clean Pt(111), ordered monolayer of the sulfonic acid C18H38O3S (R-SO3H → RSO3* + ½ H2, R = octadecyl), molecular coverage 5 nm⁻², 1 per periodic cell by rev-vdW-DF2 (remark: this kind of calculation missed its lab check; includes a rearrangement of the surface) => adlayer thickness from the outermost atom of the uncoated surface to that of the adsorbates, disregarding hydrogen 22.3 angstrom